rock-salt InTe ((111) in-plane biaxial strain of +2.4%) was studied in MACE-MPA-0 (machine-learned potential), where its elastic strain energy equals 5.026 meV/atom and its mean in-plane stress (negative in compression) equals 1.058 GPa. γ-CsPbI3 [Pnma] (-1% biaxial strain in the (001) plane) was studied in MACE-MPA-0 (machine-learned potential), where its elastic strain energy equals 0.524 meV/atom and its mean in-plane stress (negative in compression) equals -0.175 GPa. γ-Si₃N₄ [No. 227] (+3.6% shear, axes [001] and [110]) was studied in MACE-MPA-0 (machine-learned potential), where its elastic strain energy equals 11.90 meV/atom and its shear stress component equals 12.35 GPa. Within r2SCAN, Zn₂SnSiO₆ [No. 146] ((112̄0) in-plane biaxial strain of +3.6%) is found to have an elastic strain energy of 27.97 meV/atom and a mean in-plane stress (negative in compression) of 12.02 GPa. Within r2SCAN, CsRbCd₂P₂ [No. 99] ((001) in-plane biaxial strain of +1.6%) is found to have an elastic strain energy of 2.808 meV/atom and a mean in-plane stress (negative in compression) of 0.935 GPa. CoNiCuAl2 [P3m1] (+4.5% shear strain between [0001] and [1-100]) was studied in EAM (force field), where its elastic strain energy equals 2.082 meV/atom and its shear stress component equals 1.000 GPa. wurtzite Si₀.₅Ge₀.₅ [No. 186] ((0001) in-plane biaxial strain of -2.4%) was studied in Tersoff (force field), where its elastic strain energy equals 16.00 meV/atom and its mean in-plane stress (negative in compression) equals -5.176 GPa. Within PBEsol, 2H-YCuO₂ [No. 194] (uniaxial [0001] strain of -0.8%) is found to have an elastic strain energy of 0.653 meV/atom and a uniaxial stress (tension positive) of -1.728 GPa. Within r2SCAN, Al₅C₃N [No. 186] (uniaxial [112̄0] strain of +1%, laterally clamped) is found to have an elastic strain energy of 1.220 meV/atom and a uniaxial stress (tension positive) of 3.430 GPa. Cs₂NaIrCl₆ [No. 225] (uniaxial [110] strain of +1.6%) was studied in PET-OMAD-S (machine-learned potential), where its elastic strain energy equals 0.649 meV/atom and its uniaxial stress (tension positive) equals 0.475 GPa. Na₂LaBiTeS₃ [No. 6] (uniaxial [001] strain of -0.5%) was studied in PBEsol, where its elastic strain energy equals 0.111 meV/atom and its uniaxial stress (tension positive) equals -0.270 GPa. BaZnO₂ [No. 63] ((010) in-plane biaxial strain of +2%) was studied in r2SCAN, where its elastic strain energy equals 6.613 meV/atom and its mean in-plane stress (negative in compression) equals 3.326 GPa. Within PBEsol, FrLi₃S₂ [No. 164] (biaxially strained by +2% in the (101̄0) plane, cell otherwise fixed) is found to have an elastic strain energy of 1.365 meV/atom and a mean in-plane stress (negative in compression) of 0.320 GPa. MoPt₄ [No. 87] ((001) in-plane biaxial strain of -1%) was studied in PET-OMat-S (machine-learned potential), where its elastic strain energy equals 2.906 meV/atom and its mean in-plane stress (negative in compression) equals -3.088 GPa. scheelite HfGeO₄ ((001) in-plane biaxial strain of +1.2%) was studied in AM05, where its elastic strain energy equals 4.402 meV/atom and its mean in-plane stress (negative in compression) equals 5.670 GPa. CsK3H4 [I4/mmm] (+0.8% biaxial strain in the (001) plane) was studied in PBEsol, where its elastic strain energy equals 0.305 meV/atom and its mean in-plane stress (negative in compression) equals 0.243 GPa. NbP2 [C2/m] (+3.6% uniaxial strain along [010]) was studied in PBEsol, where its elastic strain energy equals 14.25 meV/atom and its uniaxial stress (tension positive) equals 7.602 GPa. Within MACE-MPA-0 (machine-learned potential), BaPdSnSi₂ [No. 107] (+3% shear, axes [001] and [110]) is found to have an elastic strain energy of 2.622 meV/atom and a shear stress component of 1.224 GPa. delafossite CuAlO₂ [No. 166] (uniaxial [0001] strain of -1%) was studied in MS-PBEl, where its elastic strain energy equals 1.916 meV/atom and its uniaxial stress (tension positive) equals -5.288 GPa. Ru (uniaxial [112̄0] strain of +3%) was studied in PET-OMAD-S (machine-learned potential), where its elastic strain energy equals 17.07 meV/atom and its uniaxial stress (tension positive) equals 13.43 GPa. GaAl2B2N5 [Cm] (+3.6% shear strain between [001] and [010]) was studied in r2SCAN+D3(BJ)-ATM, where its elastic strain energy equals 6.112 meV/atom and its shear stress component equals 6.274 GPa. Within PET-OMAD-S (machine-learned potential), Mg₂CdZnTe₄ [No. 115] ((110) in-plane biaxial strain of +1%) is found to have an elastic strain energy of 0.789 meV/atom and a mean in-plane stress (negative in compression) of 0.395 GPa. Within MACE-MPA-0 (machine-learned potential), KSeO₂F [No. 11] (uniaxial [100] strain of -0.8%) is found to have an elastic strain energy of 0.147 meV/atom and a uniaxial stress (tension positive) of -0.284 GPa. TiRuFeGe [No. 216] (uniaxial [001] strain of +3%) was studied in PET-OMat-S (machine-learned potential), where its elastic strain energy equals 10.29 meV/atom and its uniaxial stress (tension positive) equals 8.217 GPa.